Simulation summary

Formula & Symmetry & Case & Functional & Conduction-band effective mass [m_e] \\
\hline
LaHfNO₂ & Pmma, No. 51 & under 6 GPa pressure & GGA-PBEsol & 0.50 \\